1. HgZn2Te3 (P3m1), (11-20) surface, 6.6 Å film: HSE06@PBE valence band maximum below the vacuum level 5.56 eV
2. MnP-type NiSi (Pnma), (001) surface, 11.0 Å film: GGA-PBE vacuum work function 4.40 eV; vs measured: NiSi (Pnma): work function 4.82 eV
3. V2CoNiSi2 (R3m), neutral Ni vacancy defect (Va_{Ni}), 24-atom cell: LAK (remark: doubtful) density of states within about 0.4 eV of the Fermi energy 0.406 states/eV per atom
4. ordered W0.5Mo0.5(010) surface (Cmmm), 9.0 Å film: GGA-PBE mean distance to the closest neighbouring atom 2.678 Å, slab thickness between the outermost nuclei 6.583 Å, smallest interatomic separation 2.673 Å
5. BiCrS2Br2 (Pmm2): rev-vdW-DF2 unit cell dimension a 3.752 Å, b 5.173 Å, lattice constant c 8.257 Å, crystallographic density D_x 5.024 g/cm3, mean distance to the closest neighbouring atom 2.595 Å, average layer-to-layer distance 8.257 Å
6. chalcopyrite ZnGeAs2(110) surface, 7.9 Å film: LDA γ_surf 0.81 J/m^2
7. Al3GaP4 (P-43m): GW (G₀W₀@PBE) computed E_g 2.23 eV
8. ZnAl2Se4 (I-4), neutral Al vacancy (site 1 of 2), 35-atom cell: GGA-PBE mean outward NN displacement Δr around the defect -0.021 Å, maximum atomic displacement in the host lattice 0.071 Å
9. MgSnO3 (R32): LDA atomic volume 11.2 A^3/atom
10. SiC (P63/mmc), neutral C vacancy defect (Vac_{C}), 36-atom cell: revPBE (remark: doubtful) density of states within about 0.4 eV of the Fermi energy 0.084 states/eV per atom
11. 9R-ZnS (R3m), (11-20) surface, 5.8 Å film: HSE06 computed E_g 3.81 eV; vs measured: ZnS (phase not stated): band gap 3.8 eV (n-type)
12. InAl5N6 (Cm), neutral Cu interstitial, 36-atom cell: GGA-PBE maximum atomic displacement in the host lattice 0.184 Å